Computed values

r2SCAN run on regular In-O bond near the interface of Al2O3 on cation-terminated In0.5Ga0.5As(001), 0.5 Å into the amorphous Al2O3 from interface 1, the upper cation-terminated (001) face of In0.5Ga0.5As against Al2O3, total charge 0, reaction: In-O + H2O → In-OH + H-O (remark: one path at one site in one model; the products have a lower arrangement; only H's modes are counted, with one too many at the saddle; not checked against measurements) finished: zero-point energy correction to the forward activation energy, with hydrogen = -0.006 eV, ZPE correction to the forward barrier (D) = -0.005 eV, ZPE correction to the reverse activation energy (H) = 0.022 eV, change in reverse barrier height due to zero-point energy, D case = 0.016 eV, reaction ZPE change, products minus reactants, with ¹H = -0.029 eV, zero-point vibrational energy (ZPVE) correction to the energy of reaction, deuterium case = -0.020 eV
r2SCAN run on a C dangling bond (backed by three Si) near the interface of SiO2 on the polar faces of 4H-SiC (model 3), 0.7 Å into the 4H-SiC from interface 2, the C face, (000-1), of 4H-SiC against SiO2, total charge 0, reaction: C• + H2 → C-H + H (remark: one path at one site in one model; only H's modes are counted; the same calculation in HSE06 missed its lab check) finished: zero-point energy correction to the forward activation energy, with hydrogen = -0.115 eV, ZPE correction to the forward barrier (D) = -0.081 eV, ZPE correction to the reverse activation energy (H) = -0.090 eV, change in reverse barrier height due to zero-point energy, D case = -0.064 eV, reaction ZPE change, products minus reactants, with ¹H = -0.025 eV, zero-point vibrational energy (ZPVE) correction to the energy of reaction, deuterium case = -0.017 eV
r2SCAN run on near-interface Si dangling bond backed by three N, Si3N4 on the polar faces of Al0.25Ga0.75N, 1.0 Å into the amorphous Si3N4 from interface 2, the N face, (000-1), of Al0.25Ga0.75N against Si3N4, total charge 0, reaction: Si-H + HCl → Si-Cl + H2 (remark: one path at one site in one model; only H's modes are counted; not checked against measurements) finished: zero-point energy correction to the forward activation energy, with hydrogen = -0.056 eV, ZPE correction to the forward barrier (D) = -0.040 eV, ZPE correction to the reverse activation energy (H) = -0.050 eV, change in reverse barrier height due to zero-point energy, D case = -0.035 eV, reaction ZPE change, products minus reactants, with ¹H = -0.007 eV, zero-point vibrational energy (ZPVE) correction to the energy of reaction, deuterium case = -0.005 eV
r2SCAN run on SiO2 on biaxially strained Si0.75Ge0.25(001) (in-plane lattice constant of Si), Si dangling bond (backed by two Si and one Ge, a centre of the Pb family) near the interface, 0.9 Å into the Si0.75Ge0.25 from interface 1, total charge -1, reaction: Si-H → bare Si + H in a nearby bond (remark: one path at one site in one model; the bonds that change differ from those named; the products have a lower arrangement; only H's modes are counted; the same calculation in HSE06 missed its lab check) finished: zero-point energy correction to the forward activation energy, with hydrogen = -0.123 eV, ZPE correction to the forward barrier (D) = -0.087 eV, ZPE correction to the reverse activation energy (H) = -0.049 eV, change in reverse barrier height due to zero-point energy, D case = -0.035 eV, reaction ZPE change, products minus reactants, with ¹H = -0.074 eV, zero-point vibrational energy (ZPVE) correction to the energy of reaction, deuterium case = -0.052 eV
rev-vdW-DF2 run on the reaction CN* → C* + N* on Ni/Si-terminated NiSi(111) finished: zero-point energy contribution to the forward activation barrier = -0.06 eV
r2SCAN run on an N dangling bond (backed by two Si) near the interface of nitrided SiO2 on Si(110), 0.3 Å into the amorphous SiO2 from interface 2, total charge -1, reaction: N-H + H in a bond of the channel → bare N + H2 (remark: one path at one site in one model; the bonds that change differ from those named; only H's modes are counted; not checked against measurements) finished: zero-point energy correction to the forward activation energy, with hydrogen = -0.143 eV, ZPE correction to the forward barrier (D) = -0.101 eV, ZPE correction to the reverse activation energy (H) = -0.002 eV, change in reverse barrier height due to zero-point energy, D case = -0.001 eV, reaction ZPE change, products minus reactants, with ¹H = -0.141 eV, zero-point vibrational energy (ZPVE) correction to the energy of reaction, deuterium case = -0.100 eV
r2SCAN run on vacant O site near the boundary between non-crystalline Y2O3 and non-crystalline SiO2, 0.7 Å into the amorphous Y2O3 from interface 1, total charge 0, reaction: the O vacancy + H2 → 2 H on its cations (remark: one path at one site in one model; the H2 is bound to the site; the start is hardly a minimum; only H's modes are counted; not checked against measurements) finished: zero-point energy correction to the forward activation energy, with hydrogen = -0.050 eV, ZPE correction to the forward barrier (D) = -0.035 eV, ZPE correction to the reverse activation energy (H) = -0.037 eV, change in reverse barrier height due to zero-point energy, D case = -0.026 eV, reaction ZPE change, products minus reactants, with ¹H = -0.012 eV, zero-point vibrational energy (ZPVE) correction to the energy of reaction, deuterium case = -0.009 eV
r2SCAN run on missing O atom near the interface of a Si4O5N2 film on Si(001), 0.8 Å into the amorphous Si4O5N2 from interface 1, total charge 0, reaction: among the atoms of Si-Si + HF, a step that breaks F-H and forms Si-F and Si-H (remark: one path at one site in one model; a more direct path may be much lower; an end point may not be fully relaxed; may include a change elsewhere in the stack; more than one step, with one saddle converged; the path dips below its end; the products have a lower arrangement; only H's modes are counted; not checked against measurements) finished: zero-point energy correction to the forward activation energy, with hydrogen = -0.052 eV, ZPE correction to the forward barrier (D) = -0.037 eV, ZPE correction to the reverse activation energy (H) = -0.014 eV, change in reverse barrier height due to zero-point energy, D case = -0.010 eV, reaction ZPE change, products minus reactants, with ¹H = -0.038 eV, zero-point vibrational energy (ZPVE) correction to the energy of reaction, deuterium case = -0.027 eV